Simulation summary

rVV10 gives Co2NbZr2 (#71) a calculated band gap of 0.0 eV.
r²SCAN+D3(BJ) predicts that BaMgSe2O6 (R-3) has a hole mass (harmonic mean over directions) of 3.429 m_e.